First-principles data

- H_i in low-density a-InGaZnO4 (ρ = 5.53 g/cm³), Δμ = 0 relative to ½H2, E_F = CBM, sample 7 with 168 atoms: HISS (remark: a learned potential made the glass; not checked against measurements; includes a lasting rearrangement of the glass) defect formation energy at the lowest-energy site (q = -1, OH beside two trapped electrons) -0.69 eV
- SiH2N(C(CH3)(NCH3))(CH3)* → SiHN(C(CH3)(NCH3))(CH3)* + H* on the Ru(0001) surface: RPBE//rev-vdW-DF2 (remark: not checked against measurements) reaction energy E_rxn, non-interacting separate adsorbates -0.13 eV